r²SCAN run on PtPd3CuAl3 (P4mm), -1.2% biaxial strain in the (100) plane finished: c-axis length = 12.06 Å, density = 9.809 g/cm3, mean distance to the closest neighbouring atom = 2.603 Å, minimum first-shell coordination distance d_min of Pt = 2.573 Å, longest center-to-vertex distance in the Pt coordination polyhedron = 3.094 Å, (100) out-of-plane strain = 2.233 %
PBEsol run on SnSi5 (I-4m2), -2.4% uniaxial strain parallel to [100] finished: c-axis length = 17.06 Å, density = 3.284 g/cm3, mean distance to the closest neighbouring atom = 2.389 Å, minimum first-shell coordination distance d_min of Sn = 2.532 Å, longest center-to-vertex distance in the Sn coordination polyhedron = 2.542 Å, avg. transverse strain εT = 0.535 %
PBE run on Ga2NAs (P3m1), under biaxial strain of +0.5% in the (10-10) plane finished: c-axis length = 6.128 Å, density = 5.417 g/cm3, mean distance to the closest neighbouring atom = 2.119 Å, minimum first-shell coordination distance d_min of Ga = 1.975 Å, longest center-to-vertex distance in the Ga coordination polyhedron = 2.168 Å, (10-10) out-of-plane strain = -0.389 %
LDA run on ordered W0.2Mo0.8 (I4/m), under biaxial strain of +1% in the (100) plane finished: c-axis length = 3.143 Å, density = 12.33 g/cm3, mean distance to the closest neighbouring atom = 2.692 Å, minimum first-shell coordination distance d_min of Mo = 2.690 Å, longest center-to-vertex distance in the Mo coordination polyhedron = 2.724 Å, (100) out-of-plane strain = -0.837 %